Calculated properties

GGA-PBE predicts that HfGe2TiO8 [C222] has a formation energy of -2.4 eV per atom.
vdW-DF-cx gives titanium tungsten oxide (TiWO₅) [I4mm] a computed smallest direct gap of 0.659 eV.
vdW-DF-cx predicts that B2 C1 Ge1 Sn1 [Ima2] (pressure: 9 GPa) has a computed band gap of 0.0 eV.
GGA-PBE predicts that CdMgC2S6 [R-3] (+0.5% biaxial strain in the (0001) plane) has a computed band gap of 0.9 eV.
MACE-MPA-0 (machine-learned potential) gives titanium bismuth oxide (Ti₈BiO₇) [Cmmm] ((001) in-plane biaxial strain of +1.2%) a volume of 13 Å³ per atom.
GGA-PBE gives a two-dimensional crystal of titanium disulfide (TiS₂) (remark: doubtful: so small a gap may close between the k-points) a computed band gap of 0.1 eV.
GGA-PBE gives Ge1 N2 O1 Si1 [Cm] ((001) in-plane biaxial strain of -0.5%) (remark: without LO-TO splitting) a highest zone-center phonon of 959 cm⁻¹.
GGA-PBEsol gives a two-dimensional crystal of aluminum antimonide (AlSb) (uniaxial ΔL/L_0 = +0.75% along the in-plane direction orthogonal to a shortest lattice vector) (remark: without LO-TO splitting) a highest zone-center phonon of 317 cm⁻¹.